First-principles data

compound	symmetry	system	functional	remark	result
indium gallium oxide (amorphous, 1 In per 1 Ga)	-	Ga atom (neighbours O at 1.83, 1.86, 1.86 and 1.89 Å; nearest metal Ga at 3.16 Å; 3.61 Å from the defect) at interstitial H (charge +1; as a hydroxyl; nearest metals Ga at 2.5 Å, In at 2.7 Å, In at 2.7 Å, Ga at 2.8 Å and In at 3.1 Å)	HSE06 ΔSCF on r2SCAN geometries	not checked against measurements; a learned potential made the glass; without the cell's charged background, about 0.2 eV higher per unit of positive charge	gallium 2p core-level binding energy minus its mean value in the film without defects 0.26 eV
dissociation of adsorbed CHC(C)NH into adsorbed CHC(C)N and H on the Co/Si-terminated CoSi₂(110) surface	-	-	optB88-vdW//rev-vdW-DF2	not checked against measurements	ΔE_rxn (species adsorbed separately) 0.10 eV
dissociation of adsorbed CH₃I into adsorbed CH₃ and I on Mo/Si-terminated tetragonal MoSi₂(110)	-	-	rev-vdW-DF2	this method missed its lab check	intrinsic activation energy of the surface step, from the adsorbed reactant 0.66 eV; TS energy vs. gas-phase reactant -0.39 eV
uncharged 180° domain wall in an SnS-type monolayer of GeS	-	at -2% strain along the armchair axis with the other axis held, started between two rows, two walls per 6 cells	LDA	not checked against measurements; the wall may be at a saddle, and functionals differ widely	domain-wall energy per unit length (negative when stripes are favoured) 34.93 meV/Å; polar displacement ratio u_max/u0 (peak between walls over uniform layer) 0.41
CH₃CH(CH₃)OH* → CH₃CH(CH₃)O* + H* on acac-precovered Ru(0001) (2.5 acac/nm²)	-	1.59 nm² cell, acac: acetylacetonate	harmonic transition-state theory on RPBE//rev-vdW-DF2	the barrier may be too high, as the path starts above the reactants' lowest state; may be too fast, as any rise to the separated fragments isn't counted; the reactant is unbound in this method, so this means little	log10(kf/s⁻¹) at 200 °C 4.1; log10(kf/s⁻¹) at 300 °C 5.8; log10(kf/s⁻¹) at 400 °C 6.9
amorphous InGaZnO4 with 6.9 OH per nm²	-	band of the Ga-O stretch of OH bonded to Ga and Mo (one mode per cell) at the reacting site after the step O-H* + MoO2Cl2 → O-MoO2Cl* + HCl, 1.2 nm² cell	rev-vdW-DF2	one small patch, and a learned potential made the glass; the product may have lower forms	average bond length for the stretching mode 1.870 Å
1:1 reaction of aqueous [WO₄]²⁻ with dissolved C₆H₆O₃ yielding [WO₃(C₆H₅O₃)(OH)]²⁻	-	ligand, in any protonation state: maltolate	r2SCAN-D4/SMD//B3LYP-D4 with no outer waters	not checked against measurements, and ωB97M-V/SMD's mean absolute error on binding constants is 9.3 log units	log K value for the reaction at 25 °C -1.1
H-terminated Si(111) with 5.2 H per nm² replaced by F	-	one impact of a neutral 25 eV Ar atom, impinging along the normal, aimed 0.1 Å from the highest Si, with the line 0.10 Å from an H atom 1.5 Å over the top and 0.10 Å from an Si atom in the top level, surface at 0 K	RPBE on r2SCAN geometries	not checked against measurements; one trajectory, not a mean	net impact-induced energy change after slab relaxation, counting departed species at rest and taking the unimpacted slab plus free projectile as zero 8.23 eV
first transition state in the aqueous cleavage of the Si-N bond of Si(OPO(OH)2)(OH)2-NHSiH3 (a cluster model of nitride in phosphoric acid) by HF with H3PO4	-	3 further explicit waters, etchant at 1 mol/L, its parts already together, associative path; at this point: Si-O forms	ωB97M-V/SMD//B3LYP-D4	-	Si-N Wiberg bond order (bond to the leaving group) 0.55; IAO charge on the central Si atom 1.90 e; IAO charge q(N) of the leaving atom -0.95 e; Wiberg bond index (WBI) for the incipient Si–O bond 0.14
gas-phase reaction between SiHCl₃ and SiHCl yielding the insertion product SiHCl₂SiHCl₂	-	-	PW6B95-D3(BJ)//ωB97X-D3(BJ)	-	heat of reaction ΔH at 298 K -183.6 kJ mol⁻¹
substitution of NH₂OH for H₂O in aqueous [VO(H₂O)₅]²⁺ to form [VO(NH₂OH)(H₂O)₄]²⁺	-	ligand, in any protonation state: hydroxylamine	PBE0-D3(BJ)/SMD//B3LYP-D4 with no outer waters	the same calculation in ωB97M-V/SMD missed its lab check; the method's mean absolute error on like measurements is 10.0 log units	log10 of the association constant at 25 °C 6.6
trisilylamine adsorbed on bare β-Si3N4(0001)	-	coverage 0.67 per nm², reacted: split into Si3NH6 (on N and Si) and 3 × H (on Si), 3 Si-H bonds opened	HSE06-D3//r2SCAN+rVV10	not checked against measurements; the surface is metastable, as it has a lower form; other products may be lower	reactive adsorption energy from the gas (negative if exothermic) -8.90 eV
(2×1)-reconstructed Ge(100) surface with each dimer atom capped by a single H	-	etch step (*Ge)2(*GeH)GeF + HF(g) + NH3(g) → (*Ge)2GeF2 + *GeH2 + NH3(g) (HF breaking the Ge-Ge dimer bond, with NH3 as the proton's relay), 1.28 nm² supercell	HSE06-D3(BJ)//r2SCAN+rVV10 with a ωB97M-V cluster correction	not checked against measurements	E(slab with both reactants co-adsorbed) − E(slab) − ΣE(isolated molecules) -1.04 eV
ordered Hf₀.₅Zr₀.₅O₂	Pc, #7	Y-Ti pair (Y_Hf–Ti_Hf), polar orthorhombic phase, Hf and Zr in alternate (001) planes, charge 0, spin 1/2, about C1 symmetry, nucleus: O with 1 Hf at 2.13 Å, 1 Ti at 2.14 Å, 1 O at 2.26 Å and 1 Zr at 2.27 Å, with the most spin	HSE	a lower, rearranged state exists	Np↑ − Np↓ in the atom's PAW sphere 0.515 electrons
non-crystalline In–Ga–Zn oxide with [In]:[Ga]:[Zn] = 3:1:1	-	Ga atom (bonded to 4 O; 3.51 Å from the defect) at an O vacancy (charge +2; the missing O was bonded to 2 In and 1 Ga; nearest metals Ga at 1.8 Å, In at 2.0 Å, In at 2.5 Å, In at 3.4 Å and Zn at 3.5 Å)	HSE06 on r2SCAN geometries	such values missed their lab check; a learned potential made the glass; includes a lasting rearrangement of the glass	C_Q(⁷¹Ga) -17.1 MHz
aqueous acidic Si–N hydrolysis in a silicon nitride cluster model (ring SiF₂NH(SiH₂NH), site SiF₂-NH, acid H₃O⁺)	-	explicit solvation by 3 extra waters, 1 molar etchant, direct channel, not via an adduct	DLPNO-CCSD(T)/CBS//B3LYP-D4 plus ωB97M-V/SMD solvation	this method missed its lab check	free energy of the pre-reaction complex with respect to the isolated reactants at 25 °C 38.8 kJ mol⁻¹; relative free energy of the product complex (PC) at 25 °C, with the sum of the isolated reactants set to zero -110.6 kJ mol⁻¹
O vacancy with added Cl near the interface of amorphous SiO₂ on β-Ga₂O₃(2̄01)	-	distance into β-Ga₂O₃ from interface 1: 1.0 Å	r²SCAN	one site in one model; not checked against measurements	passivation reaction energy (negative if exothermic) exchanging atoms with Cl2 molecules (Fermi level at mid-gap of β-Ga2O3) -1.52 eV; passivation reaction energy (negative if exothermic) from HCl, releasing 1/2 H2 (Fermi level at mid-gap of β-Ga2O3) -0.55 eV
cubic Dy2O3	-	Cu substituting for Dy, 8a site, 6-fold coordinated by O, average neighbour distance 2.28 Å, at the chemical potentials giving the lowest formation energy, μ_Cu = -0.51 eV and μ_Dy = -7.83 eV referenced to the elements	r2SCAN with HSE06 band edges	an unsure finite-size correction; the guest's 4f shell is frozen; not checked against measurements	defect formation energy at the valence band maximum (q = -4) 19.41 eV
substitutional Mo on the Al sublattice at the NiAl(110)/bcc Ta(110) coincidence interface	-	Γ = 1/0.70 atoms/nm², 2:3 interface supercell, twisted by 0°, Ta lattice strained 0.1% and 0.1%	r²SCAN	this method missed its lab check; an idealized interface, with no sites tried inside the Ta; the conductor would break within itself first	Rice-Wang change in work of separation per solute atom, solute on the NiAl fracture surface (negative if embrittling) 0.29 eV; change in work of separation per unit area, solute on the NiAl fracture surface 0.07 J/m^2
homogeneous gas reaction in which SnH₂(CH₃)₂ and SiH₄ swap ligands to yield SnH₃(CH₃) and SiH₃CH₃	-	-	r2SCAN-D4//ωB97X-D3(BJ)	not checked against measurements	activation enthalpy at 298 K relative to the separated reactants on the singlet surface 250.4 kJ mol⁻¹
indium gallium oxide (amorphous, 1 In per 2 Ga)	-	Ga atom (bonded to 4 O at 1.79 to 1.92 Å), non-defective cell, melt-quench realization 4	HSE06 on r2SCAN geometries	such values missed their lab check; a learned potential made the glass	C_Q(⁷¹Ga) -25.2 MHz
Al7BN8	Cm	Ti on B's site, an ordered alloy, in the growth that favours it most, with chemical potentials relative to the elements of -1.89 eV for Ti and -0.74 eV for B	r2SCAN with HSE06 band edges	the host itself is unstable; the chemical potentials are unsure; not converged with the cell's size; not checked against measurements	defect formation energy at the valence band maximum (q = -2) 9.37 eV; defect formation energy at the valence band maximum (q = -3) 14.64 eV
amorphous Ru₅₀Zr₅₀ with one Ru atom replaced by Ga	-	averaged over the different sites	RPBE on r2SCAN geometries	the same calculation in r2SCAN missed its lab check; a learned potential made the glass; some hops differ from the host atom's; sites were chosen for an easy hop of the host's atom	difference in vacancy-mediated diffusion activation energy from Ru self-diffusion, taken as barrier difference less vacancy binding energy 0.18 eV
4H-SiC	P6₃mc, #186	Si-Si pair (Si_C–Si_C), 4H polytype, charge +1, Cs symmetry, local vibrational mode: the 2nd highest of 3, in a phonon gap	r²SCAN	its lab check passed, but had no case like this	Δω_harm (²⁸Si→³⁰Si at defect Si) -8.5 cm⁻¹
MoCl₅(ads) → MoCl₄(ads) + Cl(ads) on Mo(321) at a NH precoverage of 10.8 nm⁻²	-	1.11 nm² surface supercell	harmonic transition-state theory on RPBE//rev-vdW-DF2	the layer rearranges into a higher form than its reference, and a lower one may exist; the saddle has no imaginary mode on a rigid slab; may be too fast, as any rise to the separated fragments isn't counted	log10(kf/s⁻¹) at 200 °C 9.0; log10(kf/s⁻¹) at 300 °C 9.6; log10(kf/s⁻¹) at 400 °C 10.0
amorphous In-Ga-Zn oxide (In:Ga:Zn = 3:2:1)	-	O atom (bonded to 1 In and 2 Ga at 1.84 to 2.08 Å), defect-free, quenched sample 3	r²SCAN	such values missed their lab check; a learned potential made the glass	¹⁷O quadrupolar coupling constant C_Q 4.06 MHz; ηQ 0.04
hydroxylated β-Ga₂O₃(010) at a terminal OH coverage of 5.8 nm⁻² and a bridging OH coverage of 5.8 nm⁻²	-	O atom (in C4H10GaO3; bonded to H and O; donating an H bond to O) of the adsorbed product of the step O-GaEt2* + O3 → O-GaEt(CH2CH2-OOOH)* (earlier: GaEt3 binds at O-H and loses Et as C2H6), at a coverage of 0.73/nm²	r2SCAN on r2SCAN+rVV10 geometries	the product may have lower forms	ground-state Bader charge of O -0.61 e
amorphous Al3O3N	-	reaction Al-N + NH3 → Al-NH2 + H-N of one molecule with one Al-N bond, mean over 2 typical bonds	r2SCAN on r2SCAN+rVV10 geometries	barely checked against measurements; a learned potential made the glass; probably about 0.2 eV too low, to judge by coupled cluster on molecules; the search is unsure in glasses with a metal; the molecule may have easier ways to react; at some sites the attacked bond doesn't fully break; at some sites it includes a lasting rearrangement of the glass	energy of the activated complex relative to the free gas and the bare glass 3.68 eV
Si2Cl6 adsorbed on Si-terminated Mo3Si(110) precovered with 5.2 I per nm²	-	1.35 nm² cell	rev-vdW-DF2	this method missed its lab check on clean surfaces	surface binding energy of the adsorbate, Eb (negative if bound) -0.61 eV
indium phosphide InP	-	Ga-for-P substitution (Ga_P), charge +3, spin 1/2, about Cs symmetry, nucleus: In with 4 P at 2.53 to 2.63 Å, 3.66 Å from the atom with the most spin, mean of 2 alike	HSE	this charge is never the stable one	Voronoi atomic spin population ρ 0.003 electrons; local s-channel spin population (PAW-sphere projection) 0.001 electrons; Np↑ − Np↓ in the atom's PAW sphere 0.001 electrons
zinc sulfide ZnS	F4̄3m, #216	nitrogen on the sulfur sublattice at the Zn-core 30° Shockley partial dislocation, Burgers vector 1/6⟨112⟩, line along ⟨110⟩, glide plane (111), core structure: glide set, unreconstructed, one defect per 15.2 Å of line	dielectric-dependent r2SCAN hybrid on r2SCAN geometries	the same calculation in r2SCAN missed its lab check in Si; includes the potential of a charged line, which depends on the cell	binding energy to the dislocation in charge state -1 (positive = attractive) 0.90 eV
hydroxylated α-cristobalite SiO₂(101) (single silanols, 4.9 OH/nm²)	-	band of the O-H stretch of weakly hydrogen-bonded OH bonded to Si (one mode per cell) at the reacting site after the step O-H* + Hf(MeCp)2Me(OMe) → O-Hf(MeCp)Me(OMe)* + MeCpH, 1.6 nm² supercell	rev-vdW-DF2	the product may have lower forms	average bond length for the stretching mode 0.977 Å